Computed values

## tetragonal BaHAt in P4/nmm, neutral barium self-interstitial, 24-atom cell, from the pure elements
r²SCAN results
E_f: 4.36 eV

## cubic PdAgTl₂Cl₆ in Fm-3m, neutral missing thallium atom, 40-atom cell, from the pure elements
PET-OMat-S (machine-learned potential) results
E_f: 1.88 eV

## orthorhombic GaAlSb₂ in C222, neutral antimony-on-gallium antisite defect (site 1 of 2), 24-atom cell, from the pure elements
HSE06 results
remark: doubtful: it includes the strain energy of another functional's geometry
E_f: 2.20 eV

## tetragonal Cs₂TlCl₅ in I4mm, neutral missing chlorine atom (1-fold site), 32-atom cell, from the pure elements
HSE06 results
remark: doubtful: it includes the strain energy of another functional's geometry
E_f: 1.64 eV

## tetragonal Tl₂PdBr₄ in P4/mmm, neutral bromine-on-palladium antisite defect, 28-atom cell, from the pure elements
r2SCAN+rVV10 results
E_f: 1.56 eV

## tetragonal Pd₈In₂Bi in P4/mmm, neutral missing indium atom, 33-atom cell, from the pure elements
MACE-MPA-0 (machine-learned potential) results
E_f: 3.21 eV

## monoclinic Rh₂Ni₅Al₇ in P2/m, neutral rhodium-on-aluminum antisite defect (site 4 of 4), 28-atom cell, from the pure elements
HSE06 results
remark: doubtful: it includes the strain energy of another functional's geometry
E_f: 2.28 eV

## trigonal TaMoS₃Se in P-3m1, neutral missing molybdenum atom, 36-atom cell, from the pure elements
HSE06 results
remark: doubtful: it includes the strain energy of another functional's geometry
E_f: 6.37 eV

## monoclinic Fe₂Pt₅Pd₅ in C2/m, neutral platinum-on-palladium antisite defect (next to 2 Fe, 5 Pd and 5 Pt), 36-atom cell, from the pure elements
PET-OMat-S (machine-learned potential) results
E_f: -0.09 eV

## Z-phase NbCrN, neutral boron interstitial, 24-atom cell, from the pure elements
OFR2 results
remark: doubtful: it includes the strain energy of another functional's geometry
E_f: 1.65 eV

## Mg7ZnO8 in Cm, neutral O vacancy (site 7 of 8), 32-atom cell, from the pure elements
HSE06 results
E_f: 6.33 eV

## Zr2PdSb3 in P-4m2, neutral Zr-on-Sb antisite (5-fold site), 24-atom cell, from the pure elements
LAK results
remark: doubtful: it includes the strain energy of another functional's geometry
E_f: 2.31 eV

## Pt5SSe8Te in P3m1, neutral S-on-Pt antisite (site 1 of 5), 45-atom cell, from the pure elements
rVV10 results
E_f: 1.71 eV

## orthorhombic Hf₂TiNi₄Si₄ in Immm, neutral missing nickel atom, 33-atom cell, from the pure elements
r2SCAN+rVV10 results
E_f: 2.04 eV

## rhombohedral Ca₂RhPt₃ in R-3m, neutral missing platinum atom, 24-atom cell, from the pure elements
SOGGA results
remark: doubtful: it includes the strain energy of another functional's geometry
E_f: 2.74 eV

## rhombohedral Rh₃S₈ in R-3, neutral missing sulfur atom (3-fold site), 33-atom cell, Rh-rich
PET-OMat-S (machine-learned potential) results
E_f: 0.98 eV

## Ba2HgAsSb in P-1, neutral As vacancy, 30-atom cell, from the pure elements
HSE06 results
remark: doubtful: it includes the strain energy of another functional's geometry
E_f: 1.97 eV

## monoclinic Ga₃Al₄BN₈ in Cm, neutral boron self-interstitial, 48-atom cell, from the pure elements
PBEsol results
E_f: 3.68 eV

## monoclinic YSc₂InN₄ in P2/m, neutral missing nitrogen atom (next to 2 In, 3 Sc and 1 Y), 32-atom cell, from the pure elements
HSE06 results
remark: doubtful: it includes the strain energy of another functional's geometry
E_f: 2.93 eV

## monoclinic Ta₂W₄Mo in Cm, neutral tantalum-on-tungsten antisite defect (site 1 of 4), 28-atom cell, from the pure elements
PBEsol results
E_f: -0.09 eV

## VMoNbS₆, neutral missing sulfur atom (next to 1 Nb and 2 V) in a sheet, 27-atom cell, from the pure elements
LDA results
remark: doubtful: it includes the strain energy of another functional's geometry
E_f: 2.03 eV

## Yb5Ag3 in Fmmm, neutral N interstitial, 32-atom cell, Yb-rich
r²SCAN results
remark: doubtful: it includes the strain energy of another functional's geometry
E_f: -2.48 eV

## TaWS2Se2 in P3m1, neutral S-on-W antisite, 24-atom cell, from the pure elements
r2SCAN+rVV10 results
remark: doubtful: it includes the strain energy of another functional's geometry
E_f: 5.71 eV

## ZrTaV2Ge2 in P4mm, neutral Zr interstitial, 24-atom cell, from the pure elements
r²SCAN results
E_f: 8.17 eV